Compound & Symmetry & System & Method & Remark & Result \\
\hline
monoclinic hafnium oxide & #14 & aluminum-on-hafnium substitution (Al_Hf), charge +1, spin 1, about C1 symmetry, nucleus: O with 1 Al at 2.10 Å and 2 Hf at 2.25 to 2.36 Å, with the most spin & HSE & a lower, rearranged state exists & isotropic ¹⁷O hyperfine coupling a -27.1 MHz; axial ¹⁷O hyperfine coupling b (A∥ = a + 2b) -63.1 MHz; quadrupole coupling eQVzz/h of ¹⁷O -13.9 MHz; field-gradient asymmetry η 0.19; net spin on the atom (in its Voronoi cell) 0.898 electrons; net s spin on the atom (in its PAW sphere) 0.013 electrons \\
low quartz (silica) & - & boron–nitrogen complex (B_Si–N_O), charge -1, spin 1/2, about C1 symmetry, nucleus: O with 1 B at 1.47 Å and 1 Si at 1.58 Å, 2.42 Å from the atom with the most spin & PBEsol on HSE06 geometries & - & isotropic ¹⁷O hyperfine coupling a -20.3 MHz; axial ¹⁷O hyperfine coupling b (A∥ = a + 2b) -8.74 MHz; quadrupole coupling eQVzz/h of ¹⁷O -5.69 MHz; net spin on the atom (in its Voronoi cell) 0.053 electrons \\